Calculated properties

## N at the (10-11)[1-210] symmetric tilt grain boundary in hcp Ru, interstitial, 1.52 solute atoms per nm²
DFT-r2SCAN results
minimum N-Ru distance: 1.91 angstrom
nitrogen solute charge by Bader partitioning: -1.06 e
expansion normal to the boundary relative to the clean boundary: 0.08 angstrom